We ran DFT (r2SCAN) on Rb2Mo7O22 (space group P1) and found that its V/N is 17.3 A^3/atom.
We ran DFT (r2SCAN) on NaNpGeO6 (space group P312) and found that its V/N is 13.2 A^3/atom.